Ba4NiAu (space group C2/m, no. 12) by MACE-MPA-0 (machine-learned potential) -> lowest ω_opt(Γ) (< 0 if imaginary) 34.91 1/cm
YMnC (space group P42/mmc, no. 131) by PET-OMat-S (machine-learned potential) (remark: not the ground state) -> lowest ω_opt(Γ) (< 0 if imaginary) 106.7 1/cm
Ga2In4AsSb5 (space group Pmm2, no. 25) by PBEsol -> lowest ω_opt(Γ) (< 0 if imaginary) 32.61 1/cm
Sr3Bi2Se4Te2 (space group R-3m, no. 166) by SevenNet-l3i5+D3(BJ) (machine-learned potential) -> lowest ω_opt(Γ) (< 0 if imaginary) 27.17 1/cm
MgZnGa (space group I4mm) by PET-OMat-S (machine-learned potential) (remark: doubtful: it relaxed to a cell whose proportions differ from the given one's by over 8%) -> lowest ω_opt(Γ) (< 0 if imaginary) 96.19 1/cm
Sr2Ag2MnO2Se2 (space group I4/mmm, no. 139) by MACE-MPA-0 (machine-learned potential) -> lowest ω_opt(Γ) (< 0 if imaginary) 37.57 1/cm
CS2 (space group Pnma, no. 62) by HSE06+D3 -> lowest ω_opt(Γ) (< 0 if imaginary) 21.71 1/cm
AlPO2Se2 (space group P1, no. 1) by PBEsol -> lowest ω_opt(Γ) (< 0 if imaginary) 66.43 1/cm, average ε_∞ 4.258, long-wavelength refractive index n_∞ averaged over polarisation directions 2.063
MgHfNi4 (space group F-43m, no. 216) by HSE06 -> lowest ω_opt(Γ) (< 0 if imaginary) 95.09 1/cm
KMgBiI6 (space group P312, no. 149) by PET-OMAD-S (machine-learned potential) -> lowest ω_opt(Γ) (< 0 if imaginary) 13.51 1/cm
W2RuAg (space group P4/mmm) by PET-OMat-S (machine-learned potential) -> lowest ω_opt(Γ) (< 0 if imaginary) 81.87 1/cm
C10H4Br4N2 (space group Cc), at 2 GPa by r²SCAN+D3(BJ) -> lowest ω_opt(Γ) (< 0 if imaginary) 41.34 1/cm
Ga4BP5 (space group R3m, no. 160) by PET-OMat-S (machine-learned potential) -> lowest ω_opt(Γ) (< 0 if imaginary) 60.05 1/cm
Au4AgGa (space group Cmmm, no. 65) by PBEsol -> lowest ω_opt(Γ) (< 0 if imaginary) 56.87 1/cm
Cd3SeTe2 (space group I-4m2, no. 119), cell parameters taken from Hg3SeTe2 by PET-MAD-S 1.6 (machine-learned potential) -> lowest ω_opt(Γ) (< 0 if imaginary) 27.83 1/cm
Mo3CAs (space group Cmcm) by PBEsol -> lowest ω_opt(Γ) (< 0 if imaginary) 88.23 1/cm
Hf3PtS7Se (space group P3m1) by rev-vdW-DF2 -> lowest ω_opt(Γ) (< 0 if imaginary) 18.35 1/cm
CoNiAl2 (space group Pmma) by PET-OMat-S (machine-learned potential) -> lowest ω_opt(Γ) (< 0 if imaginary) 82.74 1/cm
InGa3Al4As8 (space group C2, no. 5) by PET-MAD-S 1.6 (machine-learned potential) -> lowest ω_opt(Γ) (< 0 if imaginary) 54.17 1/cm
MoCo4Cu (space group I422, no. 97) by EAM (force field) -> lowest ω_opt(Γ) (< 0 if imaginary) -83.12 1/cm
ScRhSnAl4 (space group P4/mmm) by PET-OMat-S (machine-learned potential) -> lowest ω_opt(Γ) (< 0 if imaginary) 106.6 1/cm
Ni6FeCo5 (space group Immm, no. 71) by MEAM (force field) -> lowest ω_opt(Γ) (< 0 if imaginary) -110.4 1/cm
HfZr4C4O (space group I4/mmm) by SevenNet-l3i5 (machine-learned potential) -> lowest ω_opt(Γ) (< 0 if imaginary) 76.50 1/cm
Fe5Ru4Si3 (space group Imm2, no. 44) by SevenNet-0 (machine-learned potential) -> lowest ω_opt(Γ) (< 0 if imaginary) 44.91 1/cm